DFT results

Compound  Symmetry  Functional  Result
Ba₂GeTe₅  No. 62  r2SCAN+rVV10  distance between the nearest germanium and tellurium atoms 2.59 angstrom; nearest-neighbour Te–Te distance 2.81 angstrom; distance between the nearest barium and tellurium atoms 3.56 angstrom
MgAg₅Ga₆  No. 12  DFT (r2SCAN)  distance between the nearest silver and gallium atoms 2.77 angstrom; distance between the nearest magnesium and gallium atoms 2.85 angstrom
Mn₃Co  No. 2  DFT (r2SCAN)  distance between the nearest manganese and cobalt atoms 2.53 angstrom; nearest-neighbour Mn–Mn distance 2.53 angstrom
Rb₂Cu₂GeCl₆  No. 12  r2SCAN+rVV10  distance between the nearest copper and chlorine atoms 2.22 angstrom; distance between the nearest germanium and chlorine atoms 2.65 angstrom; distance between the nearest rubidium and chlorine atoms 3.29 angstrom
Ca₅Pa₃N₈  No. 166  DFT (r2SCAN)  distance between the nearest protactinium and nitrogen atoms 2.32 angstrom; distance between the nearest calcium and nitrogen atoms 2.49 angstrom
calcium nitride  No. 164  DFT (r2SCAN)  distance between the nearest calcium and nitrogen atoms 2.34 angstrom
huntite-type LuAl₃(BO₃)₄  -  DFT (r2SCAN)  distance between the nearest boron and oxygen atoms 1.37 angstrom; distance between the nearest aluminum and oxygen atoms 1.87 angstrom; distance between the nearest lutetium and oxygen atoms 2.29 angstrom
Fe₅Zn  No. 65  DFT (r2SCAN)  nearest-neighbour Fe–Fe distance 2.44 angstrom; distance between the nearest iron and zinc atoms 2.51 angstrom
FeBe₄Si  No. 216  DFT (r2SCAN)  nearest-neighbour Be–Be distance 2.04 angstrom; distance between the nearest beryllium and silicon atoms 2.41 angstrom; distance between the nearest iron and beryllium atoms 2.41 angstrom
Au4Ga3  I4/mmm  DFT (r2SCAN)  distance between the nearest gold and gallium atoms 2.53 angstrom
(H₃O)Na₃(UO₂)₂(SeO₃)₄·H₂O  No. 2  r2SCAN+rVV10  distance between the nearest hydrogen and oxygen atoms 0.97 angstrom; distance between the nearest selenium and oxygen atoms 1.65 angstrom; distance between the nearest uranium and oxygen atoms 1.79 angstrom; distance between the nearest sodium and oxygen atoms 2.34 angstrom
FeCo₅  No. 123  DFT (r2SCAN)  nearest-neighbour Co–Co distance 2.46 angstrom; nearest-neighbour Fe–Fe distance 2.48 angstrom